Formula  Space group  Case  Functional  Remark  Result
hydroxylated β-Ga$_2$O$_3$(010) surface with 5.8 terminal and 5.8 bridging OH groups per nm²  -  N atom (in C8H26HfN4; bonded to H, 2 C and Hf; donating an H bond to O; one of 2 alike) of reacted Hf(NMe2)4 (turned into C8H26HfN4 (with H2 from the slab, on O)), adsorbed at a surface density of 0.73 × 10¹⁴ per cm²  HSE06 ΔSCF on r2SCAN+rVV10 geometries  its lab check passed, but had no case like this; other products may be lower  N 1s binding energy (referenced to the vacuum level of the adsorbate-free surface, calibrated to one measured line) 404.83 eV
reaction RhCl(CO)2* → Rh(CO)2* + Cl* on Si-terminated MnP-type RhSi(011) (axes b < a < c) precovered with 3.8 N(CH3)2 per nm²  -  in-plane cell area 1.58 nm²  RPBE//rev-vdW-DF2  the saddle has no imaginary mode on a rigid slab  transition-state energy relative to the adsorbed reactant 0.19 eV; transition-state energy relative to the gas-phase reactant -0.66 eV; change in transition-state energy from the clean surface, with both energies relative to the gas 1.28 eV
amorphous SiO$_2$ (densified) containing one interstitial Rh atom  -  defect charge +2, E$_F$ at mid-gap, mean over cells (lowest-energy site in each)  PBEsol on r2SCAN geometries  not checked against measurements; the glass is a bond-switching model  solution energy relative to bulk Rh 6.14 eV; E$_{sol}$ vs. isolated Rh atom -0.54 eV
amorphous In-Zn-O with In:Zn = 1:3  -  Zn atom (bonded to 4 O; 3.89 Å from the defect) at an O vacancy holding one H (charge +1; as H on metal; the missing O was bonded to 1 In and 3 Zn; nearest metals Zn at 1.8 Å, In at 2.1 Å, Zn at 2.5 Å, Zn at 2.6 Å and Zn at 2.9 Å)  r²SCAN  such values missed their lab check; a learned potential made the glass  C_Q(⁶⁷Zn) 14.7 MHz; EFG asymmetry parameter η 0.86
one F atom replacing one O atom in amorphous In-Zn oxide (In:Zn atomic ratio 1:5)  -  E$_F$ = E$_C$, relative to ½F$_2$ and ½O$_2$, O site with Zn neighbors at 1.96, 1.99, 2.01 and 2.09 Å in the pristine host  HISS  a learned potential made the glass; not checked against measurements; one site in one model; includes a lasting rearrangement of the glass  defect formation energy, q = +1 -1.39 eV
Si  -  Te$_{\mathrm{Si}}$-Te$_{\mathrm{Si}}$, total magnetization (μB): 1 for q = +1, 0 for q = 0  HISS  depends on the cell's size  configuration coordinate displacement ΔQ for the +1/0 transition 0.93 amu^½ Å; largest atomic displacement between the +1 and 0 charge states 0.06 Å
OH-terminated α-cristobalite SiO$_2$(101) bearing 4.9 single Si–OH groups per square nanometer  -  Sb atom (in C2H6O2Sb; bonded to 2 O, and to O of the surface) of the adsorbed product of the step O-Sb(OEt)2* + H2O → O-Sb(OH)(OEt)* + EtOH (earlier: Sb(OEt)3 binds at O-H and loses OEt as EtOH), adsorbed at a surface density of 0.61 × 10¹⁴ per cm²  r2SCAN on r2SCAN+rVV10 geometries  the product may have lower forms  Bader effective charge of antimony in the ground state 1.93 e
(0001) LaF$_3$ surface  -  ligand transfer F* + Al(CH3)3 → CH3* + AlF(CH3)2, which hands CH3 to a top La atom (originally bonded to 9 F; already with 2 CH3 in place of as many F), surface area of 1.33 nm² per cell  r2SCAN+rVV10  not checked against measurements; the ligand ends on another atom  E$_{rxn}$, isolated reactants to isolated products 0.86 eV; product desorption energy 1.18 eV
amorphous In-Zn-O with In:Zn = 5:1  -  Zn atom (bonded to 5 O; 2.87 Å from the defect) at an O vacancy with one H 4.1 Å away (charge +1; as H on metal; the missing O was bonded to 4 In; the metals nearest to the vacant site are In at 2.2 Å, In at 2.3 Å, In at 2.5 Å, In at 2.7 Å and Zn at 2.9 Å)  LAK on r2SCAN geometries  such values missed their lab check; a learned potential made the glass; the sign means little, as η is near 1  C_Q(⁶⁷Zn) 25.4 MHz
amorphous In-Ga-O with In:Ga = 1:1  -  O atom (bonded to 3 Ga at 1.84 to 1.94 Å), defect-free quenched configuration #8  r2SCAN with semicore states  such values missed their lab check; a learned potential made the glass  ¹⁷O C_Q 4.71 MHz
InGaZnO$_4$ quenched into the amorphous state at 3 K ps⁻¹  -  O atom (bonded to 4 In; 3.68 Å from the defect) at an O vacancy holding one H (charge -1; as H on metal; the missing O was bonded to 2 In and 2 Zn; nearest metals In at 1.7 Å, Zn at 1.9 Å, In at 2.1 Å, Zn at 2.4 Å and Ga at 3.4 Å)  LAK on r2SCAN geometries  such values missed their lab check; a learned potential made the glass; it may ionize in a larger cell; metals trap two of the electrons, and in HSE06 such forms are almost never as stable as charge +1; the sign means little, as η is near 1  ¹⁷O C_Q -1.54 MHz
the reaction Rh(CH2CHCH2)(CO)2* → Rh(CH2CHCH)(CO)2* + H* on Al/Rh-terminated RhAl(110) precovered with 4.0 C2H5 per nm²  -  1.01 nm² cell  harmonic transition-state theory on RPBE//rev-vdW-DF2  the barrier may be too high, as the path starts above the reactants' lowest state; the layer rearranges into a higher form than its reference, and a lower one may exist; may be too fast, as any rise to the separated fragments isn't counted  log10 of the probability of reaction per impinging gas molecule at 300 °C, provided the layer does not block it -23.8
SiH$_3$ adsorbed on the Cl-precovered (4.8 nm⁻²), Si-terminated (112) surface of tetragonal MoSi$_2$  -  in-plane cell area 1.24 nm²  r2SCAN+rVV10//rev-vdW-DF2  the same calculation in rev-vdW-DF2 missed its lab check on clean surfaces; the surface itself rearranges; the layer rearranges into a higher form than its reference, and a lower one may exist  ΔE$_{form}$ (ref. SiH$_4$(g) and H$_2$(g)) -0.35 eV; weakening of adsorption relative to the clean surface (positive if weaker) 0.50 eV
HfZrO4  Cmmm  interstitial As  DD-RSH-CAM  a lower state may be missing; a charge may not be stable; this method missed its lab check  (3-/4-) transition level below the conduction band 0.77 eV
baddeleyite-type HfO$_2$  -  F$_{\mathrm{O}}$-Zr$_{\mathrm{Hf}}$, charge 0, spin 1/2, on the O site with 3 Hf at a mean 2.08 Å, about C1 symmetry, nucleus: Hf with 7 O at 2.05 to 2.25 Å, 3.36 Å from the atom with the most spin  HSE06  hardly checked against measurements for such a metal; the isotropic part lacks core polarization  hafnium-177 hyperfine interaction tensor eigenvalue closest to zero 15.5 MHz; principal component of A(¹⁷⁷Hf) with the second-largest magnitude 16.5 MHz; largest-magnitude principal value of the ¹⁷⁷Hf hyperfine tensor 16.9 MHz
clean GaAs (110)  -  reaction PH2C(CH3)3(g) → PHC(CH3)3* + H* (dissociative adsorption; PHC(CH3)3 goes to the As atom and H to the Ga atom) at two top atoms that face each other across a trough (bare Ga and bare As), A = 1.35 nm² per surface cell  RPBE//r2SCAN+rVV10  not checked against measurements  ΔE$_{ads}$ before reaction (negative if bound) -0.23 eV; overall reaction energy, from the separated reactants to the product 0.71 eV